DFT results

Task: estimate the EAM (force field) result for ZrPt₆Al (P4/mmm, no. 123).
Answer: atomic volume 16.1 Å³ per atom

Task: estimate the SCAN result for NaGaTe₂ (I-42d, no. 122).
Answer: atomic volume 33.6 Å³ per atom